DFT results

* trigonal Y3SbTe2 [P-3m1, trigonal], with the lattice vectors of In3SbTe2: DFT-PBEsol mean density of states in a window of roughly ±0.2 eV centred on EF 0.485 states/eV per atom, directionally averaged bare plasma frequency 4.866 eV, in-plane Drude plasma frequency 4.920 eV, free-carrier plasma energy in the c direction 4.756 eV, direction-averaged ρλ 15.51 10⁻¹⁶ Ω m², resistivity–mean free path product in the basal plane 15.17 10⁻¹⁶ Ω m²
* tetragonal Ti2Si2TeSe [P4mm, tetragonal]: LDA+SOC mean density of states in a window of roughly ±0.2 eV centred on EF 0.214 states/eV per atom
* T′-lanthanum cuprate, (001)-plane biaxial strain: -1%: DFT (LDA) mean density of states in a window of roughly ±0.2 eV centred on EF 0.152 states/eV per atom
* Co3Al2Ge [Cmmm], on the lattice of Co3Ga2Ge: rev-vdW-DF2 mean density of states in a window of roughly ±0.2 eV centred on EF 0.457 states/eV per atom, spin polarization near the Fermi level 46.91 %, highest spin magnetic moment among all atomic sites 0.491 μ_B